First-principles data

Pd7Hg in Fm-3m | GFN1-xTB (tight binding) (remark: without LO-TO splitting) | highest zone-center phonon 201 cm-1
trigonal Ti2MnF9 in P-3m1 | r²SCAN (remark: without LO-TO splitting) | highest zone-center phonon 672 cm-1
tetragonal IrAlO4 in I4_1md | MACE-MPA-0 (machine-learned potential) (remark: without LO-TO splitting) | highest zone-center phonon 651 cm-1
rhombohedral Sr2NCl in R-3m, using the Ca2NCl cell parameters | PBEsol (remark: without LO-TO splitting) | highest zone-center phonon 467 cm-1
tetragonal CuBGeS4 in I-4 | PBEsol (remark: without LO-TO splitting) | highest zone-center phonon 658 cm-1
cubic ZrCu4Cd in F-43m | HSE06 (remark: without LO-TO splitting) | highest zone-center phonon 298 cm-1
Cr4PtPd2Ni3 in P4mm | MACE-MPA-0 (machine-learned potential) (remark: not the ground state; without LO-TO splitting) | highest zone-center phonon 252 cm-1
MnCo2Fe8 in C2/m | MEAM (force field) (remark: without LO-TO splitting) | highest zone-center phonon 298 cm-1
orthorhombic ordered Al0.6In0.4N in Immm | SevenNet-0 (machine-learned potential) (remark: without LO-TO splitting) | highest zone-center phonon 631 cm-1
hexagonal ZnBi2 in P6/mmm | SevenNet-0 (machine-learned potential) (remark: doubtful: it relaxed to a cell whose proportions differ from the given one's by over 8%; without LO-TO splitting) | highest zone-center phonon 57 cm-1
triclinic Mg4TiSnO8 in P-1 | MACE-MPA-0 (machine-learned potential) (remark: without LO-TO splitting) | highest zone-center phonon 676 cm-1
tetragonal Ti2Ru4Ni2B in I4/mmm | MACE-MPA-0 (machine-learned potential) (remark: without LO-TO splitting) | highest zone-center phonon 626 cm-1
tetragonal ScTaRuIn in P4mm | BEEF-vdW (remark: without LO-TO splitting) | highest zone-center phonon 216 cm-1
WPtNi2Al4 in R3m | SevenNet-0 (machine-learned potential) (remark: without LO-TO splitting) | highest zone-center phonon 311 cm-1
tetragonal V4MoGe3 in I4/mcm | PET-MAD-S 1.6 (machine-learned potential) (remark: without LO-TO splitting) | highest zone-center phonon 350 cm-1
Ba2MgZnN in P4/mmm | PBEsol (remark: without LO-TO splitting) | highest zone-center phonon 582 cm-1